Cs₃Mo₂O₇Br (P6₃/mmc) by r²SCAN -> m_e* in the ab plane 21 m0, m_e*[001] 3.2 m0